Computed values

DFT (r2SCAN) gives TiTaC (space group #156) a DOS within ~0.4 eV of E_F of 0.702 states/eV per atom.
rVV10 predicts that MnCoO₄ (space group #12) (remark: doubtful) has a lowest zone-center optical phonon frequency (negative if imaginary) of 188.7 cm-1.
TM predicts that a neutral Fe-site vacancy in a sheet of FePd₂O₆ (36-site supercell, all Δμ = 0 relative to the elemental phases) (remark: doubtful: it includes the strain energy of another functional's geometry) has a defect formation enthalpy ΔH_f of 6.48 eV.
hybrid DFT (HSE06) predicts that the (1 0 0) surface plane of baddeleyite-type hafnium oxide (d_slab = 5.0 Å) has a mean nearest-neighbor separation of 1.988 angstrom, a slab thickness between the outermost nuclei of 4.180 angstrom and a shortest interatomic contact of 1.928 angstrom.
hybrid DFT (HSE06) predicts that the (112̄0) surface plane of ordered Mg₀.₂₅Zn₀.₇₅Se₀.₇₅Te₀.₂₅ (space group #156) (d_slab = 10.3 Å) has a CBM depth below vacuum of 3.36 eV.
optB88-vdW predicts that Pt substituting for Li (next to 1 As, 3 Li and 2 Sb) in Cs2Li4AsSb (space group Pmm2) (1 in 16) (remark: doubtful) has a net spin magnetization integrated over the cell of 0.496 μ_B and a maximum site-projected spin moment of 0.132 μ_B.
vdW-DF-cx gives a neutral Au-site vacancy in Mg₈AuAl₂ (space group #71) (supercell of 44 atoms) a DOS within ~0.4 eV of E_F of 0.357 states/eV per atom.
DFT-PBEsol gives H substituting for Si in 2H-SiC (space group P63mc) (1 in 24) a net spin magnetization integrated over the cell of 1 μ_B and a maximum site-projected spin moment of 0.300 μ_B.